Computed values

According to rev-vdW-DF2, B in place of one Si atom 4.5 Å below the Si-terminated hexagonal MoSi2(10-11) surface has a perpendicular height of boron measured from the outermost atoms of the clean surface of -4.53 Å, a B displacement from the ideal lattice site of 0.04 Å, a shortest d(B–Si) of 2.42 Å, a shortest d(B–Mo) of 2.54 Å, a Bader charge on B of -0.54 e and a Δr_max (host atoms) of 0.18 Å.